Simulation summary

* Y₂Ni₁₂P₇ [P6̄], r2SCAN structure: HSE06 + Boltzmann transport with a constant mean free path (remark: the same calculation in r2SCAN missed its lab check; so anisotropic that a polycrystal's value can lie far from the mean) normal Hall coefficient at 295 K (low field along a, negative for n-type conduction) 4.23 ×10⁻¹⁰ m³/C, normal Hall coefficient at 295 K in a weak magnetic field parallel to c (negative for n-type conduction) -2.67 ×10⁻¹⁰ m³/C, direction-averaged initial slope dρ_H/dB of the ordinary Hall resistivity at 295 K (negative if electron-like) 1.93 ×10⁻¹⁰ m³/C
* one chlorine atom incorporated on the niobium sublattice of NbSi₂ at 1.2 Å below the silicon-terminated (101̄2) face, Cl relaxes off the site: BEEF-vdW on rescaled rev-vdW-DF2 geometries (remark: the same calculation in rev-vdW-DF2 missed its lab check on pure metals; a host atom moved far off its site; metastable, as the impurity lies lower away from the site) energy to replace one niobium atom with chlorine, referred to gaseous HCl less half a molecule of H₂ and to solid niobium 1.89 eV, segregation energy E_seg with respect to the same type of site at a depth of 4.1 Å (negative if this site is favoured) -4.08 eV